DFT results

formula & case & theory & remark & result \\
\hline
amorphous SiO2 with 4.1 OH per nm² & reaction O-H* + Hf(NMe2)4 → O-Hf(NMe2)3* + HNMe2 (Hf(NMe2)4 = tetrakis(dimethylamido)hafnium) at a full inhibitor layer of methanesulfonic acid (bound by MeSO3H + OH* → CH3SO3* + H2O; 3.4 per nm²), less one molecule per cell,, 1.45 nm² cell, gas at 10 Pa & transition-state theory on ωB97M-V//r²SCAN+rVV10 & not checked against measurements; an unconfirmed saddle; one patch of a glass that a learned potential made; the slab has a lower form; with estimated vibrations & log10 of the reverse rate constant in s⁻¹ (250 °C) 9.5; log10 of the reaction probability per collision (250 °C) -1.9 \\
Ga-Zn-O in the amorphous phase (Ga:Zn at. ratio 1:5) & Zn atom (bonded to 4 O; 3.69 Å from the defect) at an O vacancy (charge +2; the missing O was bonded to 1 Ga and 3 Zn; nearest metals Zn at 2.1 Å, Zn at 2.2 Å, Zn at 2.3 Å, Ga at 2.4 Å and Zn at 3.5 Å) & DFT-r2SCAN & not checked against measurements; a learned potential made the glass; includes a lasting rearrangement of the glass; without the cell's charged background, about 0.2 eV higher per unit of positive charge; with the core hole its sign may differ & initial-state Zn 1s binding-energy shift (relative to its element's mean in the defect-free film) 0.53 eV; initial-state Zn 1s binding-energy shift (relative to the same atom without the defect) -0.27 eV \\
gaseous TaPhF4⁺ & doublet, cation of: tetrafluoro(phenyl)tantalum & ωB97X-D3(BJ) & - & Hirshfeld spin population on each F atom 0.00 \\
otherwise hydrogen-covered silicon (001)-(2×1) surface with SB steps in the rebonded configuration & reaction Cl* + H* → HCl(g) (recombinative desorption) at the two atoms of the upper terrace's last dimer (Si-Cl and Si-H), 4.73 nm² cell & HSE06-D3(BJ)//r²SCAN+rVV10 with a CCSD(T) cluster correction & not checked against measurements; a bare dimer is flat rather than buckled in some state & reaction energy (to the adsorbed products, before desorption) 2.67 eV \\
hydrogenated amorphous silicon nitride (a-SiN:H, 20 at.% H, Si44N62H26 supercell) & reaction Si-H + HF → Si-F + H2 of one molecule with one Si-H bond, at one 1.48 Å bond picked for a low transition state, with the attacked Si bonded to H at 1.48, N at 1.69, N at 1.72 and N at 1.78 Å, and the leaving H to 1 Si & PBE0-D3(BJ) on r²SCAN+rVV10 geometries & the same calculation in r2SCAN+rVV10 missed its lab check on reaction energies; the glass is a bond-switching model & reaction energy (from the free gas and the empty glass, with the by-product removed to the gas, negative if favourable) -1.35 eV \\
amorphous In-Ga-Zn oxide (In:Ga:Zn = 1:3:2) & O atom (neighbours Ga at 1.83 Å (which has 4 O), Zn at 1.97 Å (3 O), In at 2.12 Å (5 O); H at 2.08 Å; 2.08 Å from the defect) at an O vacancy holding two H (charge +1; as two H on metals; the missing O was bonded to 1 In, 1 Ga and 2 Zn; nearest metals Ga at 1.7 Å, Zn at 1.9 Å, Zn at 2.3 Å, In at 2.8 Å and Zn at 3.5 Å) & DFT-r2SCAN & a learned potential made the glass; this form is never the stable one in HSE06 & net s spin on the atom (in its PAW sphere) 0.013 electrons; net p spin on the atom (in its PAW sphere) 0.173 electrons \\
aqueous-phase [Cu(OH)(H2O)5]+ & octahedral, doublet & ωB97M-V/SMD//B3LYP-D4 with no outer waters & - & Wiberg bond order from Cu to hydroxide 0.37; lowest Wiberg bond order from Cu to water 0.08; highest Wiberg bond order from Cu to water 0.15 \\
gas-phase ligand exchange Cu(Me-amd) + BH3 → CuH + BH2N(C(CH3)(NCH3))(CH3) & Me-amd: N,N'-dimethylacetamidinate & transition-state theory with Eckart tunneling on ωB97M-V//ωB97X-D3(BJ) & not checked against measurements; in ωB97M-V at 300 °C it's limited by collisions, so only an upper bound; overstated, as the saddle lies below the reactants; the pair may be trapped as a complex & log10 of the rate constant in cm³ molecule⁻¹ s⁻¹ (100 °C, high-pressure limit) -9.2; log10 of the rate constant in cm³ molecule⁻¹ s⁻¹ (200 °C, high-pressure limit) -9.2; log10 of the rate constant in cm³ molecule⁻¹ s⁻¹ (300 °C, high-pressure limit) -9.1; log10 of the rate constant in cm³ molecule⁻¹ s⁻¹ (400 °C, high-pressure limit) -9.1 \\